Computed values

With r²SCANh, we obtain for Li3Ag2Al5S10 (space group I-4) a calculated band gap of 4.03 eV. With r2SCAN meta-GGA, we obtain for CoMnO3(OH) (space group Pmn21) a bulk modulus of 210 GPa. With r2SCAN meta-GGA, we obtain for Sr9Ni2Pd19 (space group P-3m1) a density of 8.26 g/cm³, an energy above competing phases of 34 meV/atom, a cohesive energy of 4.01 eV/atom and a states at Fermi level of 0.33 per eV per atom. With r²SCAN+rVV10, we obtain for KMn2S2 (space group I4/mmm) a density of 3.51 g/cm³, an energy above competing phases of 107 meV/atom and a cohesive energy of 3.86 eV/atom.